Calculated properties

At the DFT-PBE level, the K-Ag compound KAg (space group Pm3̄m) shows a density of 3.47 g/cm3, a cohesive energy of 1.61 eV atom⁻¹ and a DOS at E_F of 0.19 per eV per atom.